First-principles data

r²SCAN gives PdPt2Si6 (No. 139) a magnetic moment of 0.0 μB per atom.